Computed values

crystal; symmetry; system; functional; remark; result
adsorbed SiH2Br2 on the Mo–Si-terminated t-MoSi2(110) surface (t = tetragonal); -; -; detailed balance with unit sticking on r2SCAN+rVV10//rev-vdW-DF2; "the same calculation in rev-vdW-DF2 missed its lab check on binding energies; a pose with a barely broken bond is lower; some starts fell apart, so it may be short-lived"; "log10(kd/s⁻¹) for desorption at 200 °C -4.6; log10(kd/s⁻¹) for desorption at 300 °C -0.9; log10(kd/s⁻¹) for desorption at 400 °C 1.6"
3-layer stack of InSe in AbbA CaaC AccA stacking; -; sites lettered from the bottom, anions in capitals; r2SCAN+rVV10; not checked against measurements; "E_VBM − E_vac(top) at 0.13 of the way from Γ to M -5.808 eV; projected weight of the highest-energy valence band state on layer 1 from the bottom 27 %; projected weight of the highest-energy valence band state on layer 2 from the bottom 48 %; projected weight of the highest-energy valence band state on layer 3 from the bottom 25 %; energy of the conduction band bottom at the zone centre with the top-side vacuum level set to zero -4.498 eV; projected weight of the lowest-energy conduction band state on layer 1 from the bottom 32 %"
perovskite (SrHfO3)_8 cell with 1 O missing and Sr occupying 1 of the Hf positions; -; lowest arrangement found, stress-free, space group P1; DD-PBE0 on r2SCAN+rVV10 geometries; not checked against measurements; theoretical energy gap 4.56 eV
Cl substituting for Co at the coincidence interface of Si-terminated CoSi2(111) with β-Si3N4(0001); -; one solute atom per 0.49 nm², matched at 4:1 surface cells, rotated by 0°, Si3N4 strained by -1.2% and -1.2%; RPBE; "the same calculation in r2SCAN missed its lab check; an idealized interface, with no sites tried inside the Si3N4; the fracture surfaces are metastable; includes a transfer of charge that parted faces wouldn't have"; free-surface minus interface segregation energy per solute atom (Rice-Wang, negative = embrittling), with the solute on the Si3N4 fracture surface -2.13 eV
the 180° domain wall on (10-10) in wurtzite Al0.750Yb0.250N; -; the zigzag inversion boundary IDB*, one random arrangement of 216 sites; r2SCAN+rVV10; -; "monodomain lattice parameter a 3.273 Å; c-axis lattice constant of the single-domain state 5.070 Å"
Ni substituting for Al at the Σ9 (221)[1-10] symmetric tilt grain boundary in CsCl-type NiAl; -; 4.06 solute atoms per nm²; r2SCAN; a lower structure may exist; "smallest distance between two Ni atoms 2.34 Å; minimum Ni-Al distance 2.39 Å; Bader charge qB of the Ni impurity -0.60 e; change in grain boundary normal expansion with respect to the clean boundary -0.14 Å"
O vacancy filled by one H in amorphous In-Ga-Zn oxide, In:Ga:Zn atomic ratio 1:2:1; -; -; DD-PBE0; "a learned potential made the glass; not checked against measurements; leaves out levels buried in the valence band; some of its traps are shallow in r2SCAN, and may ionise in a larger cell"; σ(occupied KS defect level) over sites, q = -1 0.42 eV
HF-mediated Si–N bond breaking with H3O⁺ participation in the Si(NHSiH3)2(OH)-NHSiH3 cluster model of SiN_x in aqueous media; -; 3 further explicit waters, etchant at 1 mol/L, its parts already together, an alternative to the lowest path found, associative path; ωB97M-V/SMD//B3LYP-D4; "this method missed its lab check; ωB97M-V's Si-N barriers are far below those from measured etch rates"; activation free energy at 25 °C (largest rise from the reactants or any earlier minimum) 31.1 kJ/mol
zinc-blende AsGa; -; substitutional N on the As site neighboring a Ga vacancy, charge -1, spin 1, about Cs symmetry, nucleus: As with 3 Ga at 2.44 to 2.47 Å, 3.61 Å from the atom with the most spin; PBEsol on HSE06 geometries; "the isotropic part lacks core polarization; in a test radical the isotropic part was over 25% off the all-electron value"; "isotropic part of the ⁷⁵As hyperfine interaction 126 MHz; ⁷⁵As anisotropic HFCC (A∥ − A_iso)/2 19.9 MHz"
Ni replacing Al at the coincidence interface between NiAl(110) and Ru(0001); -; one antisite atom per 0.93 nm², matched at 8:15 surface cells, rotated by 30°, Ru strained by -0.2% and -2.2%; RPBE; "not checked against measurements; an idealized interface, with no sites tried inside the Ru"; minimum segregation energy over all sites, relative to a substitutional site in bulk NiAl (negative if bound) -0.18 eV
cubic diamond (C); -; Si on a lattice site neighboring a C interstitial, charge -2, Cs symmetry, local vibrational mode: the 2nd highest of 2; PBEsol at r2SCAN's lattice; -; mode frequency (harmonic) 1629 cm-1
a (110) superlattice of perovskite SrTiO3 and BaTiO3; -; 1 and 1 cation planes in turn, stress-free; LDA; not checked against measurements; formation energy relative to 0.5 perovskite SrTiO3 + 0.5 perovskite BaTiO3 26.9 meV per formula unit
reaction CCCC* → 2 C2* on Si-terminated tetragonal WSi2(112); -; -; harmonic transition-state theory on RPBE//rev-vdW-DF2; "the saddle has no imaginary mode on a rigid slab; the surface itself rearranges"; "log10(kf/s⁻¹) at 200 °C -5.4; log10(kf/s⁻¹) at 300 °C -2.0; log10(kf/s⁻¹) at 400 °C 0.4; log10 of the site-normalized backward rate constant in s⁻¹ at unit coverages, 300 °C 3.4"
a-GaZnO (Ga:Zn = 1:1); -; "O atom (bonded to 1 Ga and 2 Zn; 3.09 Å from the defect) at interstitial H (charge -1; as H on metal; nearest metals Ga at 1.6 Å, Ga at 2.2 Å, Ga at 3.0 Å, Zn at 3.1 Å and Zn at 3.3 Å)"; HSE06 on r2SCAN geometries; "such values missed their lab check; a learned potential made the glass; usually not the lowest form at this charge"; C_Q(¹⁷O) -3.37 MHz
Si(111) whose top-layer Si atoms each carry one H; -; "etch step (*Si)SiF3 → *SiF + SiF2(g) (SiF2 leaving; once the site has reacted with 2 HF), 1.15 nm² cell"; transition-state theory on HSE06-D3(BJ)//r2SCAN+rVV10 with a CCSD(T) cluster correction; r2SCAN+rVV10 missed its lab check on barriers; "log10[k(25 °C)/s⁻¹] for crossing the barrier -29.5; log10[k(250 °C)/s⁻¹] for crossing the barrier -11.0; log10[k(600 °C)/s⁻¹] for crossing the barrier -1.1"
uncharged aqueous species [Cu(HSO4)(H2O)3]; -; "seesaw, singlet, ligand bound by 1 sulfuryl O, protonated at sulfuryl O; ligand, in any protonation state: sulfate"; B3LYP-D4/C-PCM with 12 explicit outer waters; a species often fell apart among outer waters; "mean bond length from Cu to the ligand's sulfuryl O 2.358 Å; average Cu–O distance to the coordinated water molecules 2.103 Å; number of H-bonds donated to outer-shell waters 5; number of solute–outer water hydrogen bonds with the solute as acceptor 4"
oxygen vacancy (V_O) in low-density amorphous InGaZnO4 (ρ = 5.53 g/cm³); -; mean over samples; HSE06 + transition-state theory with r2SCAN prefactors; "a learned potential made the glass; not checked against measurements"; Ea(D) of the defect (q = +2, 100–400 °C) 1.39 eV
CsHg2; No. 74; r2SCAN structure, axes a < b < c; LAK; -; average Fermi velocity 4.58 ×10⁵ m/s
amorphous HfO2 with 6.7 OH per nm²; -; "reaction Hf(NEtMe)4 → HfC12H32N4(H)* (in which the surface's O-H bond parts, with what it took from the surface in brackets; Hf(NEtMe)4 = tetrakis(ethylmethylamido)hafnium) at a full inhibitor layer of aniline (bound by aniline + OH* → C6H6N* + H2O; 4.2 per nm²), 1.19 nm² cell, gas at 10 Pa"; transition-state theory on optB88-vdW//r2SCAN+rVV10; "not checked against measurements; a surface atom is drawn up, over an unknown barrier; an unconfirmed saddle; crowded by its periodic images; one patch of a glass that a learned potential made; with estimated vibrations"; log10 k_fwd (k_fwd in s⁻¹, adsorbed reactant) at 250 °C -8.7
SiHOC(CH3)(CHC(CH3)(O))* on Cu(111); -; -; rev-vdW-DF2; -; "shortest O–Cu bond length between adsorbate and surface 2.09 Å; shortest Si–Cu bond length between adsorbate and surface 2.31 Å; max. C-C bond length (adsorbate) 1.50 Å; longest C–O bond in the adsorbed species 1.34 Å; r(O–Si) within the adsorbate 1.72 Å; r(Si–H) within the adsorbate 1.50 Å"
gaseous CFClI; -; name: chlorofluoroiodomethyl radical; r2SCAN-D4//ωB97X-D3(BJ); not checked against measurements; "ionisation energy (vertical) 8.60 eV; EA_vert 0.73 eV; electron affinity (adiabatic) 2.25 eV; anion VDE 3.17 eV"
the reaction cyclo[C(CCH)CHCHCHCH]* → cyclo[C(C)CHCHCHCH]* + CH* on Mo(110); -; -; optB88-vdW//rev-vdW-DF2; the same calculation in rev-vdW-DF2 missed its lab check; activation energy from the adsorbed reactant 1.12 eV
perovskite SrTiO3 with 1 Y for Ti and 1 Nb for Ti in 8 formula units; -; lowest arrangement found, stress-free, space group P1; r2SCAN+rVV10; not checked against measurements; "average Y bond length 2.178 Å; shortest Y bond length 2.159 Å; ECoN(Y) 6; maximum deviation of yttrium from its ideal crystallographic position 0.05 Å; maximum deviation of oxygen from its ideal crystallographic position 0.53 Å"
gaseous ReMe⁻; -; sextet, anion of: methylrhenium; B2GP-PLYP-D3(BJ)//ωB97X-D3(BJ); the quartet is spin-contaminated, so the true gap may differ much; ΔEel(sextet → quartet) 0.56 eV